Simulation summary

At the r2SCAN level, LiMg4HgSi(1 0 1) (P4/mmm, tetragonal) shows a surface energy γ of 0.71 J m-2.
According to r2SCAN, MnCoZn2(0 0 1) (Immm, orthorhombic) has a surface energy γ of 1.84 J m-2.
According to r2SCAN, CsHf3Sb5(0001) (P6/mmm, hexagonal) has a surface energy γ of 0.14 J m-2.
According to r2SCAN, ScTi4C4O(3 1 0) (I4/m, tetragonal) has a surface energy γ of 1.58 J m-2.
According to r2SCAN, NiAs-type PtSb(10-10) has a surface energy γ of 0.61 J m-2.
At the r2SCAN+rVV10 level, Li3TaTe4(3 1 0) (P-43m, cubic) (remark: may be polar) shows a surface energy γ of 0.35 J m-2.
According to PBEsol, Mo4N2H(01-12) (R3m, rhombohedral) has a surface energy γ of 2.63 J m-2.
At the r2SCAN+rVV10 level, zinc-blende ZnPo(3 3 1) (remark: may be polar) shows a surface energy γ of 0.48 J m-2.
According to r2SCAN+rVV10, La2BiTe3(1 1 0) (P-4m2, tetragonal) has a surface energy γ of 0.68 J m-2.
According to r2SCAN, MoReB4(10-11) (P-6m2, hexagonal) has a surface energy γ of 3.45 J m-2.
According to r2SCAN, NaCaTi2W2Co4GeAs5(0 0 1) (Pm, monoclinic) (non-spin-polarized) (remark: may be polar) has a surface energy γ of 0.95 J m-2.
At the r2SCAN level, Zr5Zn4(1 0 7) (I4/mmm, tetragonal) shows a surface energy γ of 1.86 J m-2.
At the r2SCAN level, the (021) surface of MnIrSn (Cmcm) shows a surface energy γ of 1.28 J m-2.
According to r2SCAN, In8Sn2O15(1 0 -1) (C2/c, monoclinic) has a surface energy γ of 0.73 J m-2.
At the r2SCAN level, the (311) surface of PbW2O6 (Fm-3m) shows a surface energy γ of 1.00 J m-2.
According to r2SCAN+rVV10, scandium monosulfide(20-21) (P63/mmc, hexagonal) has a surface energy γ of 1.29 J m-2.
At the PBEsol level, Cs2Ag3(0001) (P-3m1, trigonal) shows a surface energy γ of 0.07 J m-2.
According to r2SCAN+rVV10, SbAsO4(1 0 0) (P21/m, monoclinic) has a surface energy γ of 0.25 J m-2.
At the r2SCAN+rVV10 level, CaSb2Te4(0001) (R-3m, rhombohedral) shows a surface energy γ of 0.15 J m-2.
According to r2SCAN, CaLaAgSe3(2 1 3) (Pnma, orthorhombic) has a surface energy γ of 0.62 J m-2.
According to r2SCAN, Fe3Ni(1 0 2) (P4/mmm, tetragonal) has a surface energy γ of 2.31 J m-2.
According to r2SCAN+rVV10, lutetium scandate(0001) (R-3, rhombohedral) has a surface energy γ of 1.92 J m-2.
At the r2SCAN level, SrPb2Ge2O7(10-11) (R-3c, rhombohedral) (remark: perhaps lowered by a distortion) shows a surface energy γ of 0.68 J m-2.
According to r2SCAN, Ca2LaTaO6(1 1 -2) (P21, monoclinic) has a surface energy γ of 1.23 J m-2.
At the r2SCAN+rVV10 level, CuSbI(0001) (R-3m, rhombohedral) shows a surface energy γ of 0.13 J m-2.
At the r2SCAN+rVV10 level, the (110) surface of CuInGe2N4 (I-4) shows a surface energy γ of 2.00 J m-2.
According to r2SCAN, 4H-barium ruthenate(11-22) has a surface energy γ of 1.09 J m-2.
At the r2SCAN level, Zn4Ga3B3O13(2 1 1) (P-43n, cubic) shows a surface energy γ of 1.31 J m-2.
At the r2SCAN level, PrMo2Si2C(1 0 3) (P4/mmm, tetragonal) shows a surface energy γ of 1.84 J m-2.
At the r2SCAN+rVV10 level, Li6Cu2ZnGe3(1 0 1) (Imm2, orthorhombic) shows a surface energy γ of 0.93 J m-2.
According to r2SCAN+rVV10, ordered Hg0.2Zn0.8Te(1 0 -1) (P21, monoclinic) has a surface energy γ of 0.35 J m-2.
According to r2SCAN+rVV10, Ba3La2Te10(1 1 8) (I4/mmm, tetragonal) has a surface energy γ of 0.48 J m-2.